Computed values

amorphous Al2O3/amorphous InGaZn4O7 heterostructure, Zn atom (bonded to 3 O at 1.86 to 1.93 Å; 2.6 Å from the defect's centre; 1.1 Å into the amorphous InGaZn4O7 from the interface) at an O vacancy (charge +2; 2.2 Å into the amorphous InGaZn4O7 from the interface) in a stack
functional: DFT-HSE06
remark: one small model of the interface
IAO partial charge on Zn in the ground state: 1.50 e